Simulation summary

formula, system, theory, remark, mean Hf polar displacement along the a axis [Å], average polar displacement of Hf along b [Å], average polar displacement of Hf along c [Å], ionic polarisation using formal charges [μC cm⁻²]
SrHfO3 perovskite with 2 Gd on Sr sites and 1 strontium vacancy per 8 f.u., "lowest arrangement found, stress-free, space group Pm, pseudocubic axes a ≤ b ≤ c", DFT-LDA, not checked against measurements; includes local shifts around the defects, 0.034, 0.000, 0.035, 12.2